Calculated properties

monoclinic hafnium(IV) oxide, In-F pair (In_{Hf}–F_{O}), charge +1, spin 1/2, on the O site with 3 Hf at a mean 2.08 Å, about C1 symmetry, nucleus: O with 3 Hf at 2.04 to 2.16 Å, 2.69 Å from the atom with the most spin by r²SCAN on HSE06 geometries (remark: in a test radical the isotropic part was over 25% off the all-electron value) => isotropic hyperfine parameter a for ¹⁷O -17.7 MHz, axial component of the ¹⁷O hyperfine tensor, (A∥ − A_iso)/2 -17.9 MHz
monoclinic zirconium(IV) oxide, Y-Y pair (Y_{Zr}–Y_{Zr}), charge -1, spin 1/2, about C1 symmetry, nucleus: O with 2 Zr at 2.00 to 2.10 Å and 1 Y at 2.18 Å, 2.86 Å from the atom with the most spin by DD-PBE0 on HSE06 geometries (remark: this charge is never the stable one) => isotropic hyperfine parameter a for ¹⁷O -3.75 MHz, axial component of the ¹⁷O hyperfine tensor, (A∥ − A_iso)/2 -4.15 MHz, CQ(¹⁷O) 1.24 MHz, N↑ − N↓ in the atom's Voronoi cell 0.023 electrons